Na4PuO5 in I4/m
functional: DFT (r2SCAN)
highest magnetic moment on any atom: 1.98 μB
magnetization: 0.18 T
energy gain of the FM state over the most stable alternative spin configuration: 4.3 meV per magnetic atom